First-principles data

r2SCAN+rVV10 predicts that Au2 Rb1 Sb1 Se4 in I222, No. 23 has an energy above hull of 63 meV/atom, a cohesive energy of 3.15 eV/atom, a density of 6.21 g/cm³ and a formation energy with spin-orbit coupling of -0.378 eV/atom.
DFT-r2SCAN gives Sr2AgZn in P4/mmm a colour CIELAB (L*) of 73, a colour CIELAB (a*) of 11, a colour CIELAB (b*) of -2 and a colour CIELAB (C*) of 11.
r2SCAN+rVV10 predicts that In5I4Cl in I4 has an energy above hull of 53 meV/atom, a cohesive energy of 2.60 eV/atom, a density of 5.08 g/cm³ and a formation energy with spin-orbit coupling of -0.551 eV/atom.
DFT-r2SCAN predicts that intermetallic TiV2W in Fm-3m, No. 225 has a mean Bader charge (Ti) of 1.07 e, a mean Bader charge (V) of 0.38 e and a mean Bader charge (W) of -1.83 e.
r2SCAN+rVV10 predicts that Cu3 Ge1 Te4 in Pmn2_1, No. 31 has an energy of formation of -0.1 eV per atom.
DFT-r2SCAN gives intermetallic Mg4Pd2AgAu in R-3m, No. 166 (remark: metallic, and in good metals electrons carry most of the heat) a bulk over shear modulus of 2.82, a longitudinal sound speed of 4.21 km/s, a transverse sound speed of 2.06 km/s, a mean sound speed of 2.32 km/s, a Debye temperature of 270 K and a minimum lattice thermal conductivity of 0.71 W/(m K).
r2SCAN+rVV10 predicts that Au2 La6 N1 S1 in P2_1/c, No. 14 has an electrons per atom (filled shells, N 2p) of 3.9, a band centre from the Fermi level (filled shells, N 2p) of -3.06 eV, an electrons per atom (filled shells, S 3p) of 4.4 and a band centre from the Fermi level (filled shells, S 3p) of -4.46 eV.
r2SCAN+U+rVV10 predicts that RbSrCrCl6 in P-31c has an electrons per atom (filled shells, Rb 4p) of 6.0, a band centre from the valence band top (filled shells, Rb 4p) of -8.40 eV, an electrons per atom (filled shells, Cr 3d) of 4.4, a band centre from the valence band top (filled shells, Cr 3d) of -1.75 eV, an electrons per atom (filled shells, Cl 3p) of 5.6 and a band centre from the valence band top (filled shells, Cl 3p) of -1.34 eV.